Simulation summary

formula  symmetry  method  permittivity at 633 nm (ε1)  permittivity at 633 nm (ε2)
triclinic MoGaAl  P-1, triclinic  r²SCAN  11  23
orthorhombic TaV3Mo8  Cmmm, orthorhombic  r²SCAN  -3.1  28
monoclinic AgZn8  C2/m, monoclinic  r²SCAN  -18  40
cubic MgNbPtCu  F-43m, cubic  r²SCAN  -6.1  24
tetragonal Y5Mg4Al  P4/mmm, tetragonal  r²SCAN  -2.1  17
rhombohedral Ba2Cu6GaAl  R-3m, rhombohedral  r²SCAN  -10  13
hexagonal Y3Mg3Pt2Au  P-62m, hexagonal  r²SCAN  -1.9  20
orthorhombic Ti3InC  Cmcm, orthorhombic  r²SCAN  4.4  19
tetragonal BaNi6P2  P4/mmm, tetragonal  r²SCAN  -5.5  16
tetragonal MnRhO4  I41md, tetragonal  r²SCAN+U  8.4  8.0
tetragonal GdAu2  I4/mmm, tetragonal  r²SCAN  1.2  15
tetragonal MgPd14Ga  P4/mmm, tetragonal  r²SCAN  -13  19